| Crystal | Symmetry | System | Method | Calculated electronic band gap [eV] |
|---|---|---|---|---|
| MgZn7O8 | P3m1 | -3% biaxial strain in the (0001) plane | MGGAC | 1.60 |
| Sr5MgSe5S | Cm | - | GW (G0W0@r2SCAN) | 3.84 |